Computed values

intermetallic NbNiCuAl [F-43m, cubic], (110) surface plane, 10.6 Å thick layer
functional: HSE
remark: doubtful: it includes the strain energy of another functional's geometry
E_surf: 1.91 J m-2

intermetallic MgAg2Ga5 [Pbam, orthorhombic], neutral Mg vacancy, supercell size: 32 atoms
functional: HSE
density of electronic states g(E) within roughly 0.4 eV on either side of the Fermi level: 0.303 states/eV per atom

NbWTi2C4 [C2/m]
functional: GGA-PBEsol
mean atomic volume: 10.2 Å^3/atom

intermetallic LaTi2Rh2 [I4/mmm, tetragonal]
functional: AM05
theoretical VBM–CBM gap: 0.00 eV

SeTe7Zn8 [P3m1, trigonal], neutral Te vacancy (site 1 of 7), supercell size: 48 atoms
functional: r2SCAN+rVV10
theoretical max. energy gap near EF: 1.079 eV
theoretical HOMO-LUMO gap: 1.079 eV

intermetallic Pt2NiAgAl6 [P3m1, trigonal]
functional: HSE
density of electronic states g(E) within roughly 0.2 eV on either side of the Fermi level: 0.164 states/eV per atom

lead tin sulfide Pb2SnS3, (100) surface slab, ~8 Å thick ({110} of the parent cubic lattice), outermost Pb replaced by Zn
functional: HSE
theoretical direct band gap: 1.356 eV

iron palladium selenide FePd2Se2 [Ibam, orthorhombic]
functional: HSE
total magnetic moment per atom: 0.46 μB/atom

H4Lu3O4ScSe4 [Cm, monoclinic]
functional: BEEF-vdW
remark: doubtful: it includes the strain energy of another functional's geometry
alloy formation enthalpy from the P21/m parent compounds LuHOSe and ScHOSe: 3.461 meV/atom

intermetallic MnIr4 [I4/m, tetragonal], (001) surface plane, 5.7 Å thick layer
functional: HSEsol
remark: not the ground state
density of electronic states g(E) within roughly 0.2 eV on either side of the Fermi level: 0.696 states/eV per atom
spin polarisation near the Fermi level: 10.09 %
max. atomic spin moment ms: 4.431 μ_B

NbCo3C4 [Pm-3m]
functional: HSE
mean atomic volume: 8.8 Å^3/atom

hexagonal Laves phase Be2W, Cr atom occupying a W lattice site, substituted fraction x = 1/12
functional: r²SCAN
unit-cell parameter a: 4.422 angstrom
c-axis length: 7.270 angstrom
avg. dopant–NN distance (16 neighbors): 2.608 angstrom
relative variation of the volume per atom: -1.296 %

iridium bismuth telluride IrBiTe [P2_13, cubic]
functional: r2SCANh
remark: doubtful: the k-points may have missed a band edge, or a crossing of bands
theoretical max. energy gap near EF: 1.247 eV
theoretical HOMO-LUMO gap: 1.247 eV

CdCl4S2Sn2Zn [C2/m, monoclinic]
functional: MS-B86bl
remark: doubtful: it includes the strain energy of another functional's geometry
E_f: -0.70 eV/atom

TaWS2Se2 [P3m1]
functional: vdW-DF-C09
density of electronic states g(E) within roughly 0.4 eV on either side of the Fermi level: 0.363 states/eV per atom

intermetallic BaRhCu2 [R-3m, rhombohedral], (11-20) surface plane, 8.5 Å thick layer
functional: r2SCAN+SOC
vacuum work function: 3.21 eV